SevenNet-0 (machine-learned potential) run on InN3ScY (space group I4mm) finished: volume = 13.2 Å³ per atom